Calculated properties

We ran rev-vdW-DF2 on SbBN<sub>2</sub> in P-6m2, no. 187 and found that its formation energy is 1.1 eV/atom.
We ran r²SCAN on CuGeSb<sub>2</sub>Se<sub>5</sub> in P3m1, no. 156 (remark: doubtful: it includes the strain energy of another functional's geometry) and found that its formation energy is -0.2 eV/atom.
We ran GGA-PBEsol on Hf<sub>2</sub>Ti<sub>2</sub>Si<sub>3</sub>Ge in Pm, no. 6 and found that its formation energy is -0.8 eV/atom.
When Mn<sub>2</sub>O<sub>3</sub> in R-3c, no. 167 (spins ferromagnetic) is calculated with GGA-PBEsol, the formation energy is -1.7 eV/atom. Experimentally, Mn2O3 (phase not stated) has a formation enthalpy of -959 kJ/mol (298 K).
We ran SCAN on RuNiCuAl<sub>3</sub> in Amm2, no. 38 (remark: doubtful: it includes the strain energy of another functional's geometry) and found that its formation energy is -0.7 eV/atom.
We ran SevenNet-l3i5 (machine-learned potential) on Ga<sub>4</sub>AlPAs<sub>4</sub> in I-4m2, no. 119 and found that its formation energy is -0.4 eV/atom.
We ran GGA-PBEsol on Al2PAs in R3m (remark: doubtful: it includes the strain energy of another functional's geometry) and found that its formation energy is -0.5 eV/atom.
When hexagonal ZnS is calculated with r2SCAN+D3(BJ) (remark: doubtful: it includes the strain energy of another functional's geometry), the formation energy is -1.0 eV/atom. In the lab, ZnS (phase not stated) shows a formation enthalpy of -205.3 kJ/mol (298 K).
When Cr<sub>2</sub>OSeI<sub>2</sub> in Pmm2, no. 25 is calculated with rev-vdW-DF2, the formation energy is -0.7 eV/atom.
When In3PSb2 in I-4m2 is calculated with GGA-PBE, the formation energy is -0.1 eV/atom.
When Cs<sub>2</sub>HgGeCl<sub>6</sub> in Amm2, no. 38 is calculated with PBE+D3(BJ) (remark: doubtful: it includes the strain energy of another functional's geometry), the formation energy is -1.4 eV/atom.
When ZrSi2C2Sn in Imm2 is calculated with GGA-PBE (remark: doubtful: it includes the strain energy of another functional's geometry), the formation energy is 0.2 eV/atom.
When WMo3S6Se2 in Pmm2 is calculated with PBE+rVV10L (remark: doubtful: it includes the strain energy of another functional's geometry), the formation energy is -0.9 eV/atom.
When Fe<sub>8</sub>Co<sub>7</sub>Ni in P4/mmm, no. 123 is calculated with GGA-PBE, the formation energy is 0.0 eV/atom.
We ran PET-MAD-S 1.6 (machine-learned potential) on Li<sub>5</sub>As in R32, no. 155 and found that its formation energy is -0.3 eV/atom.
We ran r²SCAN on InI in P6<sub>3</sub>/mmc, no. 194 and found that its formation energy is -0.5 eV/atom. Experimentally, InI (Cmcm) has a formation enthalpy of -27.8 kcal/mol, or -0.603 eV/atom (298 K).
We ran PET-MAD-S 1.6 (machine-learned potential) on Ag<sub>3</sub>Zn<sub>2</sub> in R-3m, no. 166 and found that its formation energy is 0.0 eV/atom.
We ran TPSS on ordered InAs<sub>0.4</sub>Sb<sub>0.6</sub> in R3m, no. 160 (remark: doubtful: it includes the strain energy of another functional's geometry) and found that its formation energy is -0.1 eV/atom.
We ran r²SCAN on TaNbP2 in P-6m2 and found that its formation energy is -1.1 eV/atom.
We ran GGA-PBEsol on PrCoMnSi<sub>2</sub> in I-4m2, no. 119 and found that its formation energy is -0.6 eV/atom.
We ran r²SCAN on TaMoN<sub>2</sub> in R-3m, no. 166 (remark: doubtful: it includes the strain energy of another functional's geometry) and found that its formation energy is -0.5 eV/atom.
When BaSrCdAs<sub>2</sub> in P3m1, no. 156 is calculated with GGA-PBE (remark: doubtful: it includes the strain energy of another functional's geometry), the formation energy is -0.8 eV/atom.
When ZrTiS4 in P-6m2 is calculated with LDA (remark: doubtful: it includes the strain energy of another functional's geometry), the formation energy is -1.4 eV/atom.
We ran PET-OMat-S (machine-learned potential) on Ta<sub>4</sub>RuN<sub>5</sub> in P-6m2, no. 187 and found that its formation energy is -0.8 eV/atom.
When B<sub>3</sub>SbP<sub>2</sub> in Cc, no. 9 is calculated with MACE-MPA-0+D3(BJ) (machine-learned potential), the formation energy is 0.0 eV/atom.
We ran GGA-PBE on La5Co4HgGa15 in I4mm and found that its formation energy is -0.5 eV/atom.
We ran GGA-PBE on PtCuGa in F-43m, no. 216 and found that its formation energy is -0.1 eV/atom.
We ran PET-MAD-S 1.6 (machine-learned potential) on Nb<sub>4</sub>ZrN<sub>5</sub> in Immm, no. 71 and found that its formation energy is -1.3 eV/atom.
When Au<sub>2</sub>SbAsO<sub>8</sub> in C2, no. 5 is calculated with PBEsol+D3(BJ) (remark: doubtful: it includes the strain energy of another functional's geometry), the formation energy is -0.6 eV/atom.
We ran GGA-PBE on AlTaO<sub>4</sub> in P-4m2, no. 115 and found that its formation energy is -2.7 eV/atom.
We ran GGA-PBEsol on WAs in P6<sub>3</sub>mc, no. 186 and found that its formation energy is 0.4 eV/atom.
We ran GGA-PBE on Nb<sub>2</sub>MoSi<sub>6</sub> in Immm, no. 71 and found that its formation energy is -0.5 eV/atom.